DFT results

Within r²SCAN, DyCuOSe in P4/nmm is found to have a bulk modulus B_0 of 94 GPa.
C38-type MnAlGe was studied in r²SCAN, where its bulk modulus B_0 equals 110 GPa.
BiTiTeO₆ in P-31c was studied in r²SCAN, where its bulk modulus B_0 equals 140 GPa.
Within r²SCAN, type-V clathrate Si in P6₃/mmc is found to have a bulk modulus B_0 of 82 GPa. Measurements on Si (Fd-3m) find a bulk modulus of 97.9 GPa (298 K, adiabatic, Voigt-Reuss-Hill average).